Simulation summary

gaseous HfCl2⁺ (doublet, cation of: hafnium dichloride) was studied in ωB97X-D3(BJ), where its zero-point energy equals 0.062 eV. wurtzite GaN alloyed with Sc at 41.7% of the cation sites ((0001)-oriented film at 0% biaxial strain, single Ga28Sc20N48 special quasirandom structure, monodomain) was studied in DFT-r2SCAN (remark: not checked against measurements), where its elastic stiffness constant C11 equals 273 GPa, its elastic stiffness constant C12 equals 138 GPa, its elastic stiffness constant C13 equals 125 GPa, its elastic stiffness constant C33 equals 205 GPa and its elastic stiffness constant C44 equals 76 GPa. Within PBEsol with a finer k-mesh on r2SCAN+rVV10 geometries, (001)-oriented polar orthorhombic ZrO2 (space group Pca2_1) between short-circuited (110)-oriented tungsten electrodes (film thickness 6 cation planes, BCC W electrodes strained to the film, sharp interfaces, single domain, cubic fluorite reference for P) (remark: the same calculation in HSE06 missed its lab check; the film is so thin that its interfaces distort its middle) is found to have a Schottky barrier for electrons ΦBn (P away from the contact) of 1.32 eV, an EC − EF at the interface that the polarisation points towards of 1.47 eV, an EF − EV at the interface that the polarisation points away from of 2.57 eV and a p-type Schottky barrier with polarisation pointing towards the interface of 2.41 eV. the reaction CH3CH2OH* + O* → CH3CH2O* + OH* on the Mo(110) surface was studied in r2SCAN+rVV10//rev-vdW-DF2 (remark: the same calculation in rev-vdW-DF2 missed its lab check), where its activation energy relative to the separately adsorbed reactants equals 0.14 eV. gaseous B(CO)⁻ (triplet, anion of: carbonylboron) was studied in ωB97X-D3(BJ), where its zero-point energy equals 0.223 eV. Within PBEsol on HSE06 geometries, the point defect V(Zr) in ZrSiO4 [I41/amd, No. 141] (charge -3, spin 1/2, about Cs symmetry, nucleus: Zr with 8 O at 2.10 to 2.31 Å, 4.22 Å from the atom with the most spin) (remark: this charge is never the stable one; the state is in doubt; the isotropic part is numerically unsure by about 3 MHz; the isotropic part lacks core polarization) is found to have a ⁹¹Zr Fermi contact term A_iso of 1.06 MHz. tetragonal (P42/nmc) ZrO2 doped with Sn on 3.12% of the cation sites, plus uncompensated vacancies on 3.12% of the O sites (zero pressure, one Zr31SnO62 SQS) was studied in DFT (LDA) (remark: not checked against measurements), where its ⟨ε∞⟩ equals 5.98. an isolated neutral Sr–Te atom pair (b = 0 trajectory on the lowest electronic state found, as a function of relative translational energy) was studied in scalar-relativistic CCSD(T) (remark: not checked against measurements), where its minimum approach distance at an energy of 1 eV equals 2.213 angstrom, its minimum approach distance at an energy of 3 eV equals 2.104 angstrom, its minimum approach distance at an energy of 10 eV equals 1.881 angstrom, its minimum approach distance at an energy of 30 eV equals 1.586 angstrom, its minimum approach distance at an energy of 100 eV equals 1.250 angstrom and its minimum approach distance at an energy of 300 eV equals 0.957 angstrom. the gas-phase dissociative electron attachment e⁻ + ZnCl(NMe2) → Zn(NMe2)⁻ + Cl was studied in B2GP-PLYP-D3(BJ)//ωB97X-D3(BJ) (remark: not checked against measurements), where its thermochemical onset at 0 K equals 3.18 eV. Within DFT-PBEsol, tetragonal (P42/nmc) HfO2 with uncompensated O vacancies on 3.12% of the O sites (in-plane lattice fixed to that of the (111)-oriented polar phase under 0% biaxial strain, own lowest-energy orientation, Hf32O62 supercell) (remark: not checked against measurements) is found to have a smallest of the three pseudocubic lattice parameters of 5.055 angstrom, a middle pseudocubic lattice parameter of 5.055 angstrom and a longest cell edge in the pseudocubic setting of 5.159 angstrom. Within r2SCAN+rVV10 with PBEsol's Born charges and ε∞, rutile TiO2 with 4 Si for Ti in 8 formula units (one quasi-random cell, stress-free, space group Cm, the ideal rutile cell's axes a ≤ b, single domain at 0 K and fixed strain) (remark: this method missed its lab check; the cell is polar, so this may be a frozen ferroelectric's response; undoped rutile TiO2 comes out much too soft) is found to have a large-signal permittivity along b over ±1 MV/cm of 36.0, a field-induced polarization at 1 MV/cm along the b axis, for the stiffer field polarity of 3.06 μC/cm2, an energy-storage density W at E = 1 MV/cm (E ∥ b, stiffer polarity) of 1.52 J/cm³, an induced polarization along b at 1 MV/cm for the field polarity with the larger response of 3.13 μC/cm2 and a Wst (1 MV/cm, E ∥ b, softer sense) of 1.57 J/cm³. The point defect Si(N) in wurtzite AlN [P63mc, No. 186] (charge +1, spin 1, about Cs symmetry, nucleus: N with 4 Al at 1.86 to 1.90 Å, 3.04 Å from the atom with the most spin, mean of 2 alike) was studied in DFT-HSE06, where its isotropic ¹⁴N hfcc equals 8.12 MHz, its axial part b of the ¹⁴N hyperfine interaction (A∥ = a_iso + 2b) equals 2.25 MHz, its ¹⁴N nuclear quadrupole coupling constant equals 0.26 MHz, its electric field gradient asymmetry parameter equals 0.79, its ∫(ρ↑ − ρ↓) dV over the atom's Voronoi cell equals 0.087 electrons and its s-orbital spin population in the atom's PAW sphere equals 0.006 electrons.